| compound | system | functional | remark | vertical charge transition level above the Si VBM (charge -1 → -2) [eV] | Franck-Condon shift in the final state of the -1 → -2 charge transition [eV] | vertical charge transition level above the Si VBM (charge -2 → -1) [eV] | Franck-Condon shift in the final state of the -2 → -1 charge transition [eV] | total mass-weighted displacement, -1/-2 [amu^½ Å] |
|---|---|---|---|---|---|---|---|---|
| Si vacancy near the interface in a HfO<sub>2</sub>/SiO<sub>2</sub>/Si(110) stack | interface 1: upper (110) face of Si next to SiO<sub>2</sub>, distance into Si: 6.5 Å, site coordination: 4 Si | HSE06 | one site in one model; a nearby site is lower; a lower state of another sort isn't counted; this method missed its lab check; includes rebonding | 1.35 | 0.40 | 0.73 | 0.21 | 6.3 |